When KS3 (C2) is calculated with HSE06 hybrid DFT, the calculated minimum direct band gap is 2.739 eV and the direction-averaged hole mass mh (harmonic mean) is 1.743 m0.
We ran r2SCAN meta-GGA on ZnLa2PbO6 (R-3) and found that its V/N is 13.7 Å³/atom.
We ran DD-r2SCANH on F2STh (Pmmn) and found that its calculated minimum direct band gap is 4.576 eV.
We ran HSE06 hybrid DFT on LuMg2O6Sb (R3) (in the unit cell of Mg2ScSbO6) and found that its calculated band gap is 5.55 eV.
When Ba2MoO8W (I-4) is calculated with WC (remark: doubtful: it includes the strain energy of another functional's geometry), the ΔHf is -2.64 eV/atom.
We ran r2SCAN meta-GGA on Fe5Co2Ni (R3m) (+2.4% biaxial strain in the (0001) plane) and found that its density of electronic states g(E) within roughly 0.2 eV on either side of the Fermi level is 0.680 states/eV per atom, its degree of spin polarisation around EF is -58.62 %, its largest on-site spin moment is 3.050 μB, its ΔE vs. the undeformed cell is 15.80 meV atom⁻¹ and its mean biaxial stress (tension positive) is 8.954 GPa.
When Pb7Se6Te (C2/m) is calculated with WC, the calculated band gap is 0.34 eV.
When CdI2-type nickel dioxide is calculated with rVV10 (remark: doubtful: it relaxed to a cell whose proportions differ from the given one's by over 8%), the calculated minimum direct band gap is 0.931 eV.
When bismuth niobate (BiNbO4) (C2/c) is calculated with TM (remark: doubtful: it includes the strain energy of another functional's geometry), the ΔHf is -2.23 eV/atom.
We ran r2SCAN meta-GGA on Cu3AlS4 (I-42m) and found that its a-axis length is 5.204 Å, its unit-cell edge length c is 10.56 Å, its ρ_calc is 4.017 g/cm3 and its nearest-neighbor distance averaged over all atoms is 2.263 Å.
We ran r2SCAN meta-GGA on B4N3Sb (Amm2) and found that its V/N is 11.0 Å³/atom.
We ran DFT (PBEsol) on Sn5C4Si (Cm) and found that its ΔHf is 0.69 eV/atom.
When tantalum arsenide (TaAs) (P-62m) is calculated with PET-MAD-S 1.6 (machine-learned potential), the ΔHf is 0.05 eV/atom.
When Co3Ge2Si2Zr (Pm) is calculated with r2SCAN meta-GGA, the ΔHf is -0.20 eV/atom.
When CrI3Rb (C2/m) is calculated with ωB97X, the largest on-site spin moment is 3.725 μB.
When AgLaPbSe3 (P21/m) is calculated with DFT (PBEsol), the median of the optical transition energies is 3.535 eV and the direction-averaged hole mass mh (harmonic mean) is 0.942 m0.